Formula  Case  Theory  Remark  Passivation reaction energy (negative if exothermic) exchanging atoms with N2 molecules (Fermi level at mid-gap of Si0.75Ge0.25) [eV]  Passivation reaction energy (negative if exothermic) from NH3, releasing 3/2 H2 (Fermi level at mid-gap of Si0.75Ge0.25) [eV]
regular Si-Si bond with added N near the interface of SiO₂ on Si₀.₇₅Ge₀.₂₅(001) strained to Si  Si₀.₇₅Ge₀.₂₅ side of interface 1, d = 1.6 Å  DFT (r2SCAN)  one site in one model; the defect moves or rebonds away from this site; not checked against measurements  -1.53  -0.54